Simulation summary

compound, symmetry, system, theory, result
MgAg2MnO4, "P2/m, no. 10", "biaxial ε_∥ = -2.25%, (001) plane", HSE06, longest distance from Ag to its first shell of neighbours 2.096 Å; strain normal to the (001) plane 0.817 %
NbW2AgAl5, "C2, no. 5", "biaxial ε_∥ = -1%, (100) plane", r²SCAN, longest distance from Ag to its first shell of neighbours 2.994 Å; strain normal to the (100) plane 1.185 %
Ag4Au4Al, Cm, -1% biaxial strain in the (001) plane, r²SCAN, longest distance from Ag to its first shell of neighbours 2.982 Å; strain normal to the (001) plane 1.652 %
Ni2AgCu6Sn3, "Imm2, no. 44", pressurized to 10 GPa, r²SCAN, longest distance from Ag to its first shell of neighbours 2.735 Å; change in volume -6.148 %
Ag3Al5, "Cm, no. 8", "biaxial ε_∥ = -1%, (001) plane", r²SCAN, longest distance from Ag to its first shell of neighbours 2.943 Å; strain normal to the (001) plane 1.001 %
Co9AgCu2, "P-1, no. 2", "biaxial ε_∥ = -0.5%, (001) plane", PBEsol, longest distance from Ag to its first shell of neighbours 2.579 Å; strain normal to the (001) plane 0.614 %
Ag2PdO2, "Immm, no. 71", -, r²SCAN, longest distance from Ag to its first shell of neighbours 2.279 Å
metallic silver, "Fm-3m, no. 225", "biaxial ε_∥ = +0.75%, (111) plane", r²SCAN, longest distance from Ag to its first shell of neighbours 2.924 Å
silver disilicate, "P2/c, no. 13", "ε_[010] = +3%, uniaxial", r²SCAN, longest distance from Ag to its first shell of neighbours 2.548 Å; mean transverse strain -0.814 %
AgCd2GaS4, Pmn21, -1.2% uniaxial strain along [001], r²SCAN, longest distance from Ag to its first shell of neighbours 2.573 Å; mean transverse strain 0.402 %
silver metasilicate, "P2_12_12_1, no. 19", "ε_[010] = -0.8%, uniaxial", r²SCAN, longest distance from Ag to its first shell of neighbours 2.892 Å; mean transverse strain 0.342 %
PbAg2GeO4, "I222, no. 23", pressurized to 4 GPa, r²SCAN, longest distance from Ag to its first shell of neighbours 2.318 Å; change in volume -3.912 %